{"formula": "MgCu2", "sg": "#227", "xc": "DFT-PBEsol", "lattice constant a [Å]": 6.942, "density [g/cm³]": 6.013, "mean distance to the nearest neighbour [Å]": 2.595, "measured": "a = 7.08 Å (C15), density 5.76 g/cm³ (single crystal, 298 K)"}
{"formula": "titania", "sg": "#137", "xc": "HSEsol", "computed band gap [eV]": 3.92, "measured": "TiO2 (phase not stated): band gap 3.0 eV (298 K)"}
{"formula": "ordered In0.4Ga0.2Al0.4As", "sg": "#160", "xc": "PET-MAD-S 1.6 (machine-learned potential)", "elastic constant C44 [GPa]": 29.54}
{"formula": "oldhamite (calcium sulphide)", "xc": "PBE+D3", "static permittivity": 11.7, "measured": "static permittivity 9.3"}
{"formula": "ordered Sc0.5In0.5N", "sg": "#166", "xc": "DFT (LDA)", "elastic constant C13 [GPa]": 113.5, "elastic constant C33 [GPa]": 376.2, "elastic constant C44 [GPa]": 91.47}
{"formula": "Ti2Nb2CN3", "sg": "#47", "case": "(100) plane strained biaxially by +1%", "xc": "DFT-PBEsol", "remark": "doubtful: the k-mesh, or the interpolation on it, may be too coarse", "density of states within about 0.2 eV of the Fermi level [states/eV per atom]": 0.399}
{"formula": "GST124", "sg": "#166", "case": "(0001) plane strained biaxially by -1%", "xc": "DFT-PBEsol", "lattice constant a [Å]": 4.204, "lattice constant c [Å]": 39.27, "density [g/cm³]": 6.851, "mean distance to the nearest neighbour [Å]": 2.974, "shortest distance from Te to its first shell of neighbours [Å]": 2.921, "longest distance from Te to its first shell of neighbours [Å]": 3.241, "measured": "unstrained GeSb2Te4 (stable, layered, R-3m): density 6.467 g/cm³ (calculated from lattice parameters); unstrained GeSb2Te4 (trigonal, R-3m): a = 4.25, c = 41 Å"}
{"formula": "Bi4NO4Br", "sg": "#12", "case": "-4.5% [010] uniaxial strain", "xc": "HSE06@PBE", "computed smallest direct gap [eV]": 1.458}